Calculated properties

| compound | space group | system | method | E_surf [J m-2] |
|---|---|---|---|---|
| FeCrTeO6 | P42nm | (101) surface | DFT (r2SCAN) | 1.43 |
| TiSnO4 | I41md | (110) surface | r2SCAN+rVV10 | 1.36 |
| (11-21) MoIn2O6 surface | P321, trigonal | - | r2SCAN+rVV10 | 1.11 |
| (114) CuAg2SbTe4 surface | I-42m, tetragonal | - | r2SCAN+rVV10 | 0.42 |
| (061) AlSc2B2 surface | Cmmm, orthorhombic | - | DFT (r2SCAN) | 1.81 |
| BaV3O8 | P21/m | (010) surface | DFT (r2SCAN) | 0.64 |
| (100) Al2ZnTi surface | P4/mmm, tetragonal | - | r2SCAN+rVV10 | 2.02 |
| (111) Sn4Pd2Pr surface | Cmcm, orthorhombic | - | r2SCAN+rVV10 | 1.22 |